Calculated properties

Task: estimate the transition-state theory on HSE06-D3(BJ)//r2SCAN+rVV10 result for the reaction Hf(OtBu)4 → Hf(OtBu)3* + OtBu* (Hf(OtBu)4 = tetrakis(tert-butoxo)hafnium) on bare amorphous HfO2 (1.19 nm² cell, gas at 10 Pa) (remark: r2SCAN+rVV10 missed its lab check on sticking probabilities; crowded by its periodic images; one patch of a glass that a learned potential made; the product can fall back, so it assumes a further step that takes 1 s).
Answer: log10 of the site-normalized net reaction rate in s⁻¹ at 150 °C, with competing channels neglected 1.6, log10 of the site-normalized net reaction rate in s⁻¹ at 250 °C, with competing channels neglected 1.4, log10 of the site-normalized net reaction rate in s⁻¹ at 350 °C, with competing channels neglected 1.3 and log10 of the site-normalized net reaction rate in s⁻¹ at 450 °C, with competing channels neglected 1.3

Task: estimate the rev-vdW-DF2//r2SCAN+rVV10 result for MoOCl4 adsorbed on a full inhibitor layer of 3-hexyne (bound by hexyne → C6H9* + ½ H2; 2.8 per nm²), less one molecule per cell, on bare TiN(100) (1.78 nm² cell) (remark: not checked against measurements; its electronic state is in doubt).
Answer: energy of molecular adsorption, with negative values meaning bound -4.37 eV